Calculated properties

Compound  Case  Functional  WBI(Ti–N_leaving)  Central Ti atomic charge (IAO) [e]  IAO charge q(N) of the leaving atom [e]  WBI of the forming Ti–Cl bond
first transition state in the aqueous cleavage of the Ti-N bond of Ti(OH)3-NHTi(OH)3 (a cluster model of the oxidised surface of a nitride of Ti) by Cl⁻  3 further explicit waters, etchant at 1 mol/L, a path on which the metal first binds the new group; at this point: Ti-Cl forms  ωB97M-V/SMD//B3LYP-D4  0.91  1.46  -0.97  0.05